DFT results

Task: estimate the r2SCAN result for an In atom (bonded to 5 O; 3.65 Å from the defect) at an O vacancy (charge 0; the missing O was bonded to 1 In, 1 Ga and 1 Zn; nearest metals In at 1.6 Å, Ga at 1.7 Å, Zn at 1.8 Å, In at 3.7 Å and Zn at 4.0 Å) in amorphous InGaZnO4 of low density (4.75 g/cm³) (remark: not checked against measurements; a learned potential made the glass; with the core hole its sign may differ).
Answer: initial-state chemical shift of the In 1s binding energy from its mean in the defect-free film -0.77 eV and initial-state In 1s core-level binding energy shift relative to the same atom in the defect-free structure 0.06 eV